DFT results

r2SCAN meta-GGA predicts that BP (F-43m) (in tension along [100], other stresses relaxed) (remark: past the first instability in r2SCAN) has an interatomic distance of the most elongated B-P neighbor pair at 30% strain in tension of 2.173 angstrom, an interatomic distance of the most elongated B-P neighbor pair at 32.5% strain in tension of 2.193 angstrom, an interatomic distance of the most elongated B-P neighbor pair at 35% strain in tension of 2.211 angstrom, an interatomic distance of the most elongated B-P neighbor pair at 37.5% strain in tension of 2.231 angstrom and an interatomic distance of the most elongated B-P neighbor pair at 40% strain in tension of 2.246 angstrom.